Within PBE, a two-dimensional crystal of VS2 (vanadium(IV) sulfide) is found to have a mean distance to the nearest neighbour of 2.364 Å, a height between the outermost atoms of 2.980 Å, a lattice constant a of 3.178 Å and a mean distance from the V site to its 6 nearest neighbours of 2.364 Å. Cd2SeTe in P-4m2 (+3% biaxial strain in the (001) plane, other dimensions held) was studied in PBEsol, where its mean distance to the nearest neighbour equals 2.751 Å, its shortest distance from Cd to its first shell of neighbours equals 2.721 Å and its longest distance from Cd to its first shell of neighbours equals 2.841 Å. Within PBEsol, a two-dimensional crystal of SnSeTe (on the lattice of ZrSeTe) is found to have a mean distance to the nearest neighbour of 2.775 Å, a height between the outermost atoms of 3.476 Å and a mean distance from the Sn site to its 6 nearest neighbours of 2.807 Å. Within PBEsol, cubic hafnium dioxide in Fm-3m (remark: doubtful) is found to have a mean distance to the nearest neighbour of 2.185 Å, a lattice constant a of 5.047 Å and a mean distance from the Hf site to its 8 nearest neighbours of 2.185 Å. Experimentally, HfO2 (Fm-3m) has a = 5.125 Å (cubic). Within PBE+D3(BJ), LiCuBr2 in P-4m2 (+1.5% biaxial strain in the (001) plane, other dimensions held) is found to have a mean distance to the nearest neighbour of 2.496 Å, a shortest distance from Li to its first shell of neighbours of 2.496 Å and a longest distance from Li to its first shell of neighbours of 2.496 Å. WMoCo6 in P-6m2 (+2% uniaxial strain along [11-20], other dimensions held) was studied in PBE, where its mean distance to the nearest neighbour equals 2.509 Å, its shortest distance from Co to its first shell of neighbours equals 2.490 Å and its longest distance from Co to its first shell of neighbours equals 2.685 Å. Within rVV10, ScB3N4 in P-6m2 (on the lattice of AlB3N4) is found to have a mean distance to the nearest neighbour of 1.567 Å and a mean distance from the Sc site to its 3 nearest neighbours of 1.567 Å. TiNbCu3 in I4mm (+1.5% biaxial strain in the (001) plane, other dimensions held) was studied in PBEsol, where its mean distance to the nearest neighbour equals 2.581 Å, its shortest distance from Cu to its first shell of neighbours equals 2.526 Å and its longest distance from Cu to its first shell of neighbours equals 3.220 Å.